First-principles data

Y2Sc2O4(OH)2Se (space group P63/mmc) / vdW-DF-cx / calculated direct gap Eg^dir: 1.70 eV